AgLaSrSeTe2 (space group Cmcm, no. 63) | hybrid DFT (HSE06) | calculated widest gap near the Fermi level 1.648 eV | calculated gap between filled and empty levels 1.648 eV
tetragonal IrV, Mg atom occupying a vanadium lattice site (Mg_V), sublattice concentration 1/16 | PBEsol+DMFT | largest lasting moment of a d shell in the paramagnet 0.340 μB | largest instantaneous moment of a d shell 1.882 μB